Calculated properties

Within r²SCAN, Co2NiIr in I-4m2 is found to have a reflectance (450 nm) of 63 %, a reflectance (550 nm) of 63 %, a reflectance (633 nm) of 64 % and a reflectance (650 nm) of 65 %.

Within r²SCAN, MgRhZn4 in Pmma is found to have a unscreened plasma energy of free electrons of 5.54 eV, a least unscreened plasma energy over polarisations of 4.84 eV, a lowest plasmon of 13.18 eV, a plasmonic quality −ε1/ε2 at 633 nm of 0.53, a sunlight absorbed by an opaque piece of 32 % and a daylight through a 10 nm film of 26 %.

La2I2Cl in R-3m was studied in r2SCAN+rVV10, where its volume equals 34 Å³/atom.

ThH2Br2 in R-3m was studied in r2SCAN+rVV10, where its electrons per atom (filled shells, Th 6d) equals 2.3, its electrons per atom (filled shells, Th 5f) equals 0.6, its band centre from the valence band top (filled shells, Th 5f) equals -1.06 eV, its electrons per atom (filled shells, H 1s) equals 1.0, its band centre from the valence band top (filled shells, H 1s) equals -2.38 eV and its electrons per atom (filled shells, Br 4p) equals 5.3.

Within r2SCAN shifted to the HSE06 gap, BiAlO3 in R3m is found to have a refractive index at 589 nm (across c) of 2.36 and a refractive index at 589 nm (along c) of 2.30.

ScVCo2Sb2 in Pmn21 was studied in r²SCAN, where its gap slope with pressure equals 2.3 meV/GPa, its theoretical gap slope with log volume equals -0.32 eV, its theoretical least direct gap slope with log volume equals -0.81 eV and its hydrostatic bulk modulus equals 138 GPa.

C3N3Cl3 in C2/c was studied in r2SCAN+rVV10, where its elastic constant (C11) equals 39.4 GPa, its elastic constant (C12) equals 9.2 GPa, its elastic constant (C13) equals 5.2 GPa, its elastic constant (C22) equals 41.3 GPa, its elastic constant (C23) equals 1.1 GPa and its elastic constant (C33) equals 19.5 GPa.

Sn2Se2S in Cmc2_1 was studied in r2SCAN+rVV10 (remark: elastically unstable), where its elastic constant (C44) equals -4.8 GPa, its elastic constant (C55) equals 10.4 GPa and its elastic constant (C66) equals 25.8 GPa.